| Formula | Case | Theory | Remark | Log10 of the net rate per site in s⁻¹, ignoring competing reactions (150 °C) | Log10 of the net rate per site in s⁻¹, ignoring competing reactions (250 °C) | Log10 of the net rate per site in s⁻¹, ignoring competing reactions (350 °C) |
|---|---|---|---|---|---|---|
| a-SiO<sub>2</sub> with an OH site density of 4.1 sites/nm² | reaction [CHO2]* + Mo(CO)6 → [CHO2]Mo(CO)5* + CO at a full inhibitor layer of HCOOH (bound by HCOOH + OH* → CHO2* + H2O; 4.1 per nm²), less one molecule per cell,, 1.45 nm² periodic slab, gas held at 10 Pa | transition-state theory on ωB97M-V//r²SCAN+rVV10 | not checked against measurements; from a constrained structure, not a true saddle; one patch of a glass that a learned potential made; the slab has a lower form; with estimated vibrations | -7.9 | -6.4 | -5.2 |